We ran r2SCAN on the (001) surface of Ni5GeAs2 (space group Immm) (5.6 Å film) and found that its surface energy is 1.25 J/m².
When the (10-11) surface of Ta7Rh6 (space group R-3m) (8.8 Å film) is calculated with PBEsol, the surface energy is 2.94 J/m².
We ran WC on the (11-20) surface of La2AsSb (space group P63/mmc) (11.0 Å film) (remark: doubtful: it includes the strain energy of another functional's geometry) and found that its surface energy is 1.01 J/m².
When the (001) face of CsI$_2$Br (space group Pnma) (9.7 Å film) is calculated with PET-MAD-S 1.6 (machine-learned potential), the surface energy is 0.11 J/m².